[r²SCAN+rVV10] otherwise bare Ge(001)-2×1 surface with a full top layer of Si atoms, reaction Si2H6(g) → Si2H5* + H* (dissociative adsorption) at the two atoms of one dimer (bare Si and bare Si), surface cell area 2.56 nm² (remark: this method missed its lab check on barriers): activation barrier (from the adsorbed state) = 0.19 eV, transition-state energy (relative to the separated reactants) = -0.42 eV, reverse barrier = 2.11 eV, overall barrier (largest rise from any state to a later one) = 0.19 eV
[HSE06-D3(BJ)//r²SCAN+rVV10] amorphous SiO₂ with a surface OH density of 4.1 nm⁻², reaction O-H* + SiH2(NEt2)2 → O-SiH(NEt2)2* + H2 (first ligand exchange), 1.45 nm² surface cell (remark: r2SCAN+rVV10 missed its lab check on barriers; one patch of a glass that a learned potential made): activation barrier (from the adsorbed state) = 1.46 eV, transition-state energy (relative to the separated reactants) = 0.18 eV, reverse barrier (from the adsorbed products) = 2.21 eV, overall barrier (largest rise from any state to a later one, desorption included) = 1.46 eV
[RPBE//r²SCAN+rVV10] Cl-covered Mo(110) (0.9 Cl atoms per nm² on the terrace), etch step *MoCl2 + *Cl → MoCl3(g) (the Mo is an adatom, and takes Cl from the terrace), surface unit cell of 1.12 nm² (remark: not checked against measurements; other bonds change too): activation barrier = 0.92 eV, reverse barrier (from the adsorbed products) = 0.56 eV
[rev-vdW-DF2//r²SCAN+rVV10] Si(100) (2×1) surface with two H per dimer, one on each dimer atom, reaction Si-H* + MgCp2 → Si-Mg(C5H5)* + CpH (ligand exchange on a hydrogen-ended surface), surface cell area 1.18 nm² (remark: not checked against measurements): activation barrier (from the adsorbed state) = 1.24 eV, transition-state energy (relative to the separated reactants) = 0.77 eV, reverse barrier (from the adsorbed products) = 0.59 eV, overall barrier (largest rise from any state to a later one, desorption included) = 1.24 eV
[ωB97M-V//r²SCAN+rVV10] otherwise clean GaAs(111)A-2×2, reaction AsH3(g) + CH3* → AsH2* + CH4(g) (exchange with a surface group; the molecule's H atom bonds to the surface group's C atom, and the rest of the molecule stays on the surface) at a surface Ga atom, a neighbouring As bears H, 1.66 nm² cell (remark: not checked against measurements): activation barrier (from the adsorbed state) = 1.25 eV, transition-state energy (relative to the separated reactants) = 0.74 eV, reverse barrier (from the adsorbed products) = 1.84 eV
[r²SCAN on r²SCAN+rVV10 geometries] borophosphosilicate glass with three B and two P to 14 Si (modelled as Si28B6P4O75), reaction P-O + NH3 → P-NH2 + H-O of one molecule with one P-O bond, at one 1.58 Å bond picked as typical, with the attacked P bonded to 4 O, and the leaving O to 1 B and 1 P at an angle of 140° to the bond (remark: barely checked against measurements; the glass is a bond-switching model; other bonds change too; probably about 0.2 eV too low, to judge by coupled cluster on molecules; includes the molecule's move from another atom, where it may react more easily): activation barrier (from the molecule's lowest state beside the bond) = 2.43 eV
[HSE06-D3(BJ)//r²SCAN+rVV10 with a ωB97M-V cluster correction] 4H-SiC(0001) with all other sites capped by H, reaction H(g) + CH3* → CH4(g) (abstraction by a radical) at a surface Si atom, neighbouring Si site occupied by H, cell area 0.98 nm² (remark: r2SCAN+rVV10 missed its lab check on barriers): activation barrier (from the adsorbed state) = 1.16 eV, transition-state energy (relative to the separated reactants) = 1.17 eV, reverse barrier (from the adsorbed products) = 1.92 eV
[rev-vdW-DF2//r²SCAN+rVV10] H/AlN(0001), reaction Al(CH3)3(g) + H* → Al(CH3)2* + CH4(g) (exchange with a surface group; the molecule's C atom bonds to the surface group's H atom, and the rest of the molecule stays on the surface) at a surface Al atom, fractional H surface coverage 0.75, slab supercell with 1.00 nm² surface area per side (remark: not checked against measurements; other bonds change too): activation barrier (from the start of the path) = 1.92 eV, transition-state energy (relative to the separated reactants) = 0.08 eV, reverse barrier (from the adsorbed products) = 1.94 eV
[ωB97M-V//r²SCAN+rVV10] fluorinated monoclinic HfO2(-111), with 18.3 F per nm², etch step *HfF4 + HCl(g) → *HfF4-Cl + H (on 1 O) (HCl splitting its H-Cl bond), at a site where one Hf atom starts bonded to O at 1.96, O at 1.98, O at 2.22, F at 2.01, F at 2.05, F at 2.14, F at 2.34 Å, 1.31 nm² cell (remark: not checked against measurements; the surface is metastable, as it has a lower form): activation barrier (from the adsorbed state) = 1.18 eV, transition-state energy (relative to the separated reactants) = 0.82 eV, reverse barrier = 0.14 eV, overall barrier (largest rise from any state to a later one) = 1.18 eV
[HSE06-D3(BJ)//r²SCAN+rVV10] clean α-Al₂O₃(0001), etch step CCl4(g) → CCl3 (near the surface, with no covalent bond to it) + Cl (on 1 Al), where the CCl3 is held as a cation (CCl4 breaking its C-Cl bond), surface unit cell of 1.37 nm² (remark: not checked against measurements): activation barrier (from the adsorbed state) = 0.46 eV, transition-state energy (relative to the separated reactants) = -0.38 eV, overall barrier (largest rise from any state to a later one) = 0.46 eV
[HSE06-D3(BJ)//r²SCAN+rVV10] a-Si₂N₂O with coverages of 1.7 nm⁻² for NH₂, 3.4 nm⁻² for OH and 3.4 nm⁻² for NH, etch step (*NH)2(*O)SiF + H2O(g) → (*NH)(*O)SiF(OH) + *NH2 (H2O breaking the Si-N back bond), initial-state bond distances at the Si site: 1.59 Å to F, 1.64 Å to O, 1.69 and 1.71 Å to N, with the 1.71 Å bond breaking, surface cell of 1.18 nm² (remark: r2SCAN+rVV10 missed its lab check on barriers; its edge-sharing tetrahedra may be unusually reactive; one patch of a glass that a learned potential made; one site of one small amorphous model; the surface is metastable, as it has a lower form): activation barrier (from the adsorbed state) = 1.45 eV, transition-state energy (relative to the separated reactants) = 0.92 eV, reverse barrier = 1.83 eV
[r²SCAN+rVV10] amorphous SiO₂ with one OH group per six Si atoms (Si₃₆O₇₅H₆ model), reaction Si-OH + H2O → Si-OH + H2O of one molecule with one Si-OH bond, averaged over 3 representative bonds (remark: barely checked against measurements; the glass is a bond-switching model; probably about 0.2 eV too low, to judge by coupled cluster on molecules; at some sites it includes the molecule's move from another atom, where it may react more easily): activation barrier (from the molecule's lowest state beside the bond) = 1.27 eV
[r²SCAN+rVV10] bare Ru(0001) surface, reaction C6H17N2Si* + NH3 → SiMe2(NMe2)2 + NH2* at a full inhibitor layer of bis(dimethylamino)dimethylsilane (bound by SiMe2(NMe2)2 → SiC6H17N2* + ½ H2; 1.9 per nm²), 1.57 nm² surface unit cell (remark: this method missed its lab check on layers' densities and losses; the reference surface relaxed to a lower form): activation barrier (from the adsorbed state) = 1.17 eV, transition-state energy (relative to the separated reactants) = 0.61 eV, reaction energy (from the separated reactants to the adsorbed products) = -0.37 eV, reaction energy (from the separated reactants to the separated products) = 0.84 eV, desorption energy of the gaseous product = 1.21 eV
[r²SCAN+rVV10] clean TiN(100) surface, reaction Ru(EtCp)(dmpd) → Ru(EtCp)* + dmpd* (Ru(EtCp)(dmpd) = (2,4-dimethylpentadienyl)(ethylcyclopentadienyl)ruthenium), 1.16 nm² surface unit cell (remark: this method missed its lab check on barriers; a higher saddle may lie on the way; crowded by its periodic images): activation barrier (from the adsorbed state) = 1.27 eV, transition-state energy (relative to the separated reactants) = 0.08 eV
[RPBE//r²SCAN+rVV10] H-terminated GaN(0001) apart from the reaction site, reaction SiH2(g) + NH2* → NH(SiH3)* (insertion in a surface bond) at a surface Ga atom, three-quarters of the surface atoms H-terminated, an adjacent Ga among them, A = 1.05 nm² per cell (remark: not checked against measurements; a higher saddle may lie on the way; the surface rearranged as it relaxed): activation barrier (from the adsorbed state) = 3.10 eV, reverse barrier = 2.47 eV
[r²SCAN+rVV10] amorphous Si₃N₄, surface groups: 4.3 NH₂/nm² + 4.3 NH/nm², reaction NH2* + OctPO3H2 → C8H18O3P* + NH3 (OctPO3H2 = octylphosphonic acid), 2.33 nm² surface unit cell (remark: this method missed its lab check on barriers; its edge-sharing tetrahedra may be unusually reactive; one patch of a glass that a learned potential made; the slab has a lower form): activation barrier (from the adsorbed state) = 0.63 eV, transition-state energy (relative to the separated reactants) = -1.26 eV